Simulation summary

Calculations on the saddle point for the gas-phase ZrF4 + SiCl4 → ZrClF3 + SiCl3F ligand-exchange reaction (singlet PES) with ωB97X-D3(BJ) yield a Si-F distance (forming bond) of 1.73 Å and a Si-F Mayer bond order (forming bond) of 0.78.

Calculations on the saddle point for the gas-phase TaH3F2 + SiH4 → TaH4F + SiH3F ligand-exchange reaction (singlet PES) with ωB97X-D3(BJ) yield a Si-F distance (forming bond) of 1.87 Å and a Si-F Mayer bond order (forming bond) of 0.58.